Simulation summary

ThCr2Si2-type As2BaRh2; SevenNet-l3i5 (machine-learned potential); mean atomic volume 22.0 Å³/atom
Al2As3In5P4 in R3m, +0.8% equibiaxial strain in (0001); BLYP; theoretical energy band gap 0.42 eV
CaGaAlS4 in Cmcm; r²SCAN+rVV10; conduction-band effective mass 0.48 m_0
CdKRbTe2 in I-4m2; PBEsol (remark: without LO-TO splitting); maximum zone-center phonon frequency (no LO-TO splitting) 202 1/cm
Cu8NiPt3 in P-3m1; PET-OMat-S (machine-learned potential); ΔHf -0.09 eV per atom
NTaZr3 in Pm-3m; SevenNet-0 (machine-learned potential); ΔHf -0.64 eV per atom
AsCd4P2Rb in R-3m, +1% equibiaxial strain in (0001); r2SCAN; mean atomic volume 26.4 Å³/atom
C4CaN4S4Sn in C2; r2SCAN; mean atomic volume 18.1 Å³/atom
Cd3SSe2TeZn in Cm; PBEsol; compression modulus 53 GPa
A15 SnV3 in Pm-3n; r²SCAN+D3(BJ); ΔHf -0.13 eV per atom [observed: formation enthalpy -66.9 kJ/mol (cubic, 298 K)]
palladium(II) selenate in C2/c, under uniaxial strain of +3.6% in the [100] direction, other dimensions fixed; PBEsol; frequency of the lowest Γ-point optical mode (negative values denote imaginary frequencies) 91.54 1/cm; ε∞ (isotropic average) 4.718; n_avg (long-wavelength limit, mean over directions) 2.172
Fe3P2Ti2 in R3m; PBEsol+U; mean atomic volume 11.5 Å³/atom
AuCrO2 in Cmcm; PBEsol; mean atomic volume 11.6 Å³/atom
GaMgPdRh in F-43m; PET-OMAD-S (machine-learned potential); ΔHf -0.70 eV per atom
Co2LiSi in Fm-3m; AM05; mean atomic volume 9.8 Å³/atom
BiBr6CsLi2 in R-3; PBEsol; frequency of the lowest Γ-point optical mode (negative values denote imaginary frequencies) 31.23 1/cm; ε∞ (isotropic average) 3.338; n_avg (long-wavelength limit, mean over directions) 1.827; Δn (ne − no) -0.222
Mg2SnTe3 in Immm; r2SCAN; frequency of the lowest Γ-point optical mode (negative values denote imaginary frequencies) 58.09 1/cm
BaLi2Te2 in I4/mmm; PBEsol; elastic tensor component C13 19.50 GPa; elastic tensor component C33 57.84 GPa; elastic tensor component C44 15.46 GPa; Poisson's ratio (Hill) 0.262; longitudinal wave speed cL in a polycrystal 3.410 km/s; speed of sound (shear waves, polycrystal) 1.936 km/s
AgPd2Sn in P4/mmm; r2SCAN (remark: doubtful: the cell and its end members may not have kept one structure); mixing enthalpy with respect to Pm-3m Pd3Sn and Pm-3m Ag3Sn -11.82 meV per atom
Cd2S2SnTe in P3m1; r2SCAN (remark: without LO-TO splitting); maximum zone-center phonon frequency (no LO-TO splitting) 269 1/cm
CaO6Sc2Sn in R3; PBEsol (remark: without LO-TO splitting); maximum zone-center phonon frequency (no LO-TO splitting) 646 1/cm
La2SbSe in R-3m; PET-OMAD-S (machine-learned potential) (remark: without LO-TO splitting); maximum zone-center phonon frequency (no LO-TO splitting) 164 1/cm
AlGaInN3 in P3m1, at 2.5 GPa; PBEsol; frequency of the lowest Γ-point optical mode (negative values denote imaginary frequencies) 90.65 1/cm; Tr(κL)/3 at 300 K 67.56 W/(m K); lattice thermal conductivity perpendicular to the c axis at 300 K 80.64 W/(m K); c-axis component of the lattice thermal conductivity tensor at 300 K 41.39 W/(m K); lattice thermal conductivity (κxx + κyy + κzz)/3 at 300 K with one isotope per element 69.46 W/(m K)
Rh2Ru4TaTi in P4/mmm; HSE06; theoretical energy band gap 0.00 eV